{"compound": "Ga2Ba3O6", "space_group": "I4/mmm", "method": "MACE-MPA-0 (machine-learned potential)", "volume [Å³ per atom]": 16.1}